{"formula": "Pt", "sg": "Fm-3m", "case": "-1.2% uniaxial strain along [001]", "xc": "LAK", "density of states within about 0.2 eV of the Fermi level [states/eV per atom]": 1.865, "mean Fermi velocity [10⁵ m/s]": 4.005, "energy relative to the unstrained cell [meV/atom]": 0.277, "uniaxial stress, positive in tension [GPa]": -0.789}
{"formula": "PtCuAl3", "sg": "Imm2, orthorhombic", "xc": "M11-L", "density of states within about 0.2 eV of the Fermi level [states/eV per atom]": 0.218}
{"formula": "AgCu", "sg": "P4/mmm, tetragonal", "case": "-1% uniaxial strain along [100]", "xc": "MN12-SX", "density of states within about 0.2 eV of the Fermi level [states/eV per atom]": 0.231}
{"formula": "Y2W", "sg": "I4/mmm", "case": "at 8 GPa", "xc": "TM", "density of states within about 0.2 eV of the Fermi level [states/eV per atom]": 1.407, "mean Fermi velocity [10⁵ m/s]": 3.271}
{"formula": "ZrCrIr6", "sg": "P4/mmm, tetragonal", "case": "on the lattice of VCrIr6", "xc": "LDA", "density of states within about 0.2 eV of the Fermi level [states/eV per atom]": 0.610, "spin polarisation near the Fermi level [%]": 14.15, "largest spin moment on one atom [μB]": 0.452, "magnetocrystalline anisotropy (positive for an easy axis) [meV/atom]": -0.038, "magnetocrystalline anisotropy per volume (positive for an easy axis) [MJ/m³]": -0.459, "orbital moment of the most magnetic element [μB]": 0.002}
{"formula": "Pd2CuIn", "sg": "P4/mmm, tetragonal", "case": "-2% biaxial strain in the (110) plane", "xc": "TM", "density of states within about 0.2 eV of the Fermi level [states/eV per atom]": 0.214, "mean Fermi velocity [10⁵ m/s]": 6.449}
{"formula": "TiTaW3", "sg": "Fmm2", "xc": "r²SCAN+rVV10", "density of states within about 0.2 eV of the Fermi level [states/eV per atom]": 0.852}
{"formula": "La2YO2", "sg": "I4/mmm, tetragonal", "xc": "optPBE-vdW", "density of states within about 0.2 eV of the Fermi level [states/eV per atom]": 1.276}
{"formula": "Lu2W2C3", "sg": "C2/m, monoclinic", "xc": "r²SCAN", "density of states within about 0.2 eV of the Fermi level [states/eV per atom]": 0.283}
{"formula": "Mg4IrCu3", "sg": "P4/mmm", "xc": "LDA", "density of states within about 0.2 eV of the Fermi level [states/eV per atom]": 0.396}
{"formula": "Mo3Pt2Cu3", "sg": "R32, rhombohedral", "xc": "r²SCAN", "density of states within about 0.2 eV of the Fermi level [states/eV per atom]": 0.509, "shear modulus (Hill average) [GPa]": 72.86, "Young's modulus (Hill average) [GPa]": 195.1, "elastic constant C11 [GPa]": 311.4, "elastic constant C12 [GPa]": 138.7, "elastic constant C13 [GPa]": 139.4}
{"formula": "PtAgCuAl", "sg": "Pmmm", "xc": "GGA-PBEsol", "density of states within about 0.2 eV of the Fermi level [states/eV per atom]": 0.383, "mean Fermi velocity [10⁵ m/s]": 6.838}
{"formula": "La3Pd2", "sg": "I4/mmm, tetragonal", "case": "on the lattice of La3Cu2", "xc": "HSE", "density of states within about 0.2 eV of the Fermi level [states/eV per atom]": 1.026}
{"formula": "La2Co2Ge", "sg": "R-3m, rhombohedral", "xc": "GGA-PBEsol", "density of states within about 0.2 eV of the Fermi level [states/eV per atom]": 1.137}
{"formula": "SrMnAs", "sg": "P4/nmm, tetragonal", "case": "at 4.5 GPa", "xc": "GGA-PBEsol", "density of states within about 0.2 eV of the Fermi level [states/eV per atom]": 0.449, "spin polarisation near the Fermi level [%]": -33.56, "shear modulus (Hill average) [GPa]": 30.14, "Young's modulus (Hill average) [GPa]": 74.21, "elastic constant C11 [GPa]": 135.7, "elastic constant C12 [GPa]": 74.60}
{"formula": "V3CP", "sg": "Cmcm, orthorhombic", "case": "+0.5% biaxial strain in the (001) plane", "xc": "GGA-PBEsol", "density of states within about 0.2 eV of the Fermi level [states/eV per atom]": 0.738, "energy relative to the unstrained cell [meV/atom]": 0.515, "mean in-plane stress, positive in tension [GPa]": 1.699}
{"formula": "scandium monophosphide", "sg": "P-6m2, hexagonal", "case": "-1.5% uniaxial strain along [11-20]", "xc": "WC", "density of states within about 0.2 eV of the Fermi level [states/eV per atom]": 0.135}
{"formula": "CrFe2Si3", "sg": "Cmmm, orthorhombic", "xc": "LDA", "remark": "doubtful: it relaxed to a cell whose proportions differ from the given one's by over 8%", "density of states within about 0.2 eV of the Fermi level [states/eV per atom]": 0.741, "shear modulus (Hill average) [GPa]": 102.6, "Young's modulus (Hill average) [GPa]": 265.2, "largest spin moment on one atom [μB]": 0.000, "Poisson's ratio (Hill average)": 0.292, "longitudinal speed of sound in a polycrystal [km/s]": 7.995}
{"formula": "YReNi4", "sg": "F-43m, cubic", "xc": "HSE", "density of states within about 0.2 eV of the Fermi level [states/eV per atom]": 0.519, "spin polarisation near the Fermi level [%]": -56.36, "largest spin moment on one atom [μB]": 2.294}
{"formula": "Ni4Cu2InGa", "sg": "I4/mmm, tetragonal", "xc": "r²SCAN", "density of states within about 0.2 eV of the Fermi level [states/eV per atom]": 0.315}
{"formula": "FePt3", "sg": "P4/mmm", "xc": "rSCAN", "remark": "not the ground state", "density of states within about 0.2 eV of the Fermi level [states/eV per atom]": 0.780, "mean Fermi velocity [10⁵ m/s]": 4.993, "spin polarisation near the Fermi level [%]": -34.21, "largest spin moment on one atom [μB]": 3.303, "lab value": "FePt3 (Pm-3m): ordered moment = 3.3 μB (for Fe)"}
{"formula": "V5Ru2Fe", "sg": "I4/mmm, tetragonal", "case": "-2% uniaxial strain along [001]", "xc": "GGA-PBEsol", "density of states within about 0.2 eV of the Fermi level [states/eV per atom]": 0.863, "energy relative to the unstrained cell [meV/atom]": 6.118, "uniaxial stress, positive in tension [GPa]": -7.611}
{"formula": "RhCo3Ag3Cu", "sg": "P-4m2, tetragonal", "xc": "TM", "density of states within about 0.2 eV of the Fermi level [states/eV per atom]": 0.897, "spin polarisation near the Fermi level [%]": -65.43, "largest spin moment on one atom [μB]": 1.932}
{"formula": "HfZr2S3Te3", "sg": "Cm, monoclinic", "xc": "rev-vdW-DF2", "density of states within about 0.2 eV of the Fermi level [states/eV per atom]": 0.181}
{"formula": "FeCoPt5", "sg": "R3m", "case": "+1.5% uniaxial strain along [0001]", "xc": "BLYP", "density of states within about 0.2 eV of the Fermi level [states/eV per atom]": 0.976, "spin polarisation near the Fermi level [%]": -25.31, "largest spin moment on one atom [μB]": 2.926}
{"formula": "L12 LaSn3", "sg": "Pm-3m", "xc": "PBEsol+SOC", "density of states within about 0.2 eV of the Fermi level [states/eV per atom]": 0.654}
{"formula": "Sc2Ti6N", "sg": "Fm-3m, cubic", "case": "+3% uniaxial strain along [001]", "xc": "MS-B86bl", "density of states within about 0.2 eV of the Fermi level [states/eV per atom]": 1.292}
{"formula": "β′-TiNi2Al", "case": "+0.8% biaxial strain in the (001) plane", "xc": "LDA", "density of states within about 0.2 eV of the Fermi level [states/eV per atom]": 0.848, "mean Fermi velocity [10⁵ m/s]": 2.969, "energy relative to the unstrained cell [meV/atom]": 0.927, "mean in-plane stress, positive in tension [GPa]": 1.620}
{"formula": "TiNb5NiPt", "sg": "Pmm2, orthorhombic", "case": "+0.75% biaxial strain in the (100) plane", "xc": "HISS+SOC", "density of states within about 0.2 eV of the Fermi level [states/eV per atom]": 0.535}
{"formula": "Nb2Ti4Mo3", "sg": "P-3m1, trigonal", "xc": "AM05", "density of states within about 0.2 eV of the Fermi level [states/eV per atom]": 1.475}
{"formula": "W3Co2Al3", "sg": "P-62m, hexagonal", "case": "-2.4% biaxial strain in the (11-20) plane", "xc": "GGA-PBEsol", "density of states within about 0.2 eV of the Fermi level [states/eV per atom]": 0.651, "energy relative to the unstrained cell [meV/atom]": 12.40, "mean in-plane stress, positive in tension [GPa]": -5.466}
{"formula": "SrAuAs", "sg": "P-6m2, hexagonal", "case": "+0.8% biaxial strain in the (0001) plane", "xc": "LDA", "density of states within about 0.2 eV of the Fermi level [states/eV per atom]": 0.050, "energy relative to the unstrained cell [meV/atom]": 1.790, "mean in-plane stress, positive in tension [GPa]": 1.658}